Computed values

We ran r2SCAN+U on MgMnTeO6 (P312) (at 300 K) and found that its median mean free path Λ of thermal energy carriers is 50 nm, its median group speed of heat-conducting phonon modes is 3.7 km/s and its median relaxation time τ of the heat carriers is 11 ps.